- praseodymium chromate(V) (I4$_1$/amd), (100) face, 10.8 Å thick layer: PET-OMat-S (machine-learned potential) surface energy 0.41 J/m2
- Pd3Cu (P63/mmc), (0001) surface, 4.4 Å film: r2SCAN surface energy 1.49 J/m2
- Ag$_3$AsSe$_4$ (100) (Pmn2$_1$), 8.0 Å thick layer: LDA (remark: doubtful: it includes the strain energy of another functional's geometry) surface energy 0.30 J/m2
- YCu3P2 (C2/m), (001) surface, 12.7 Å film: PET-OMat-S (machine-learned potential) surface energy 0.86 J/m2